When an N dangling bond (backed by two Ga and one Al) with added F near the interface of Si3N4 on the polar faces of Al0.25Ga0.75N (1.0 Å into the Al0.25Ga0.75N from interface 2, the N face, (000-1), of Al0.25Ga0.75N against Si3N4) is calculated with TASK (remark: one site in one model; the glass itself may hold the carrier; a lower structure may be missing; the passivant doesn't stay bonded at the defect; the defect moves or rebonds away from this site; a nearby site is lower; a lower state of another sort isn't counted; its depth differs with its charge; the same calculation in HSE06 missed its lab check), the 0/-1 trap level above the Al₀.₂₅Ga₀.₇₅N valence band edge is 0.87 eV.

We ran TASK on an Al vacancy near the interface of SiO2 on the polar faces of Al0.25Ga0.75N (3.1 Å into the Al0.25Ga0.75N from interface 1, the metal face, (0001), of Al0.25Ga0.75N against SiO2, at a site bonded to 4 N) (remark: one site in one model; a metastable level in HSE06; the defect moves or rebonds away from this site; a broken-symmetry spin state; the same calculation in HSE06 missed its lab check) and found that its +2/+1 trap level above the Al₀.₂₅Ga₀.₇₅N valence band edge is 0.10 eV.